Simulation summary

Ta2TiC3 in P-3m1, Si substituting for C (site 4 of 4), 1 in 24 by SCAN+rVV10 (remark: doubtful: it includes the strain energy of another functional's geometry) → substitutional energy 4.00 eV
Ta5WC6 in C2/m, N substituting for C (next to 4 Ta and 2 W), 1 in 18 by r2SCAN (remark: doubtful) → substitutional energy -0.89 eV
ScHfP2 in I41/amd, Mo substituting for Hf, 1 in 8 by PET-OMat-S (machine-learned potential) → substitutional energy 2.71 eV
Mg2AuIn in P4/mmm, Cu substituting for Mg, 1 in 16 by MS-B86bl (remark: doubtful: it includes the strain energy of another functional's geometry) → substitutional energy 1.03 eV
Y2Sc3In2N7 in R3m, Zr substituting for Sc (site 3 of 3), 1 in 9 by PBEsol (remark: doubtful: it relaxed to a cell whose proportions differ from the given one's by over 8%) → substitutional energy -0.04 eV
monoclinic Al2Cu4Sr3 in C2/m, No. 12, barium replacing strontium (BaSr) (15-fold site), 1 in 9 by r2SCAN+SOC (remark: doubtful: it includes the strain energy of another functional's geometry) → substitutional energy 0.23 eV
cubic Ba2HfO6Ta in Fm-3m, No. 225, rubidium replacing barium (RbBa), 1 in 8 by PET-OMAD-S (machine-learned potential) → substitutional energy 0.62 eV
wadsleyite (Mg2SiO4) in Imma, Pt substituting for Si, 1 in 8 by r2SCAN → substitutional energy 10.71 eV
akimotoite (MgSiO3) in R-3, Ga substituting for Si, 1 in 8 by HSE06 (remark: doubtful: it includes the strain energy of another functional's geometry) → substitutional energy 6.00 eV
monoclinic PdS6Ta2 in C2/m, No. 12, germanium replacing sulfur (GeS) (site 3 of 3), 1 in 18 by PET-OMat-S (machine-learned potential) (remark: doubtful: it includes the strain energy of another functional's geometry) → substitutional energy 2.11 eV
orthorhombic CoNiSb2Zr2 in Fdd2, No. 43, iron replacing cobalt (FeCo), 1 in 4 by PBEsol → substitutional energy -0.07 eV
trigonal C4HfSiTi2 in P3m1, No. 156, zirconium replacing titanium (ZrTi) (site 1 of 2), 1 in 8 by LAK (remark: doubtful: it includes the strain energy of another functional's geometry) → substitutional energy 0.12 eV
rhombohedral Hf3N8Zr5 in R-3m, No. 166, tantalum replacing zirconium (TaZr) (site 3 of 3), 1 in 10 by HSE06 → substitutional energy 1.90 eV
ScNbPd6 in P4/mmm, Pt substituting for Pd (next to 4 Nb and 8 Pd), 1 in 24 by MACE-MPA-0 (machine-learned potential) → substitutional energy -0.40 eV
tetragonal S3Sc4Si in I4/mmm, No. 139, selenium replacing sulfur (SeS) (site 1 of 2), 1 in 12 by r2SCAN+SOC (remark: doubtful: it includes the strain energy of another functional's geometry) → substitutional energy 0.63 eV
trigonal Al2AsGaN2 in P3m1, No. 156, cadmium replacing aluminum (CdAl) (site 3 of 4), 1 in 16 by r2SCAN (remark: doubtful) → substitutional energy 1.88 eV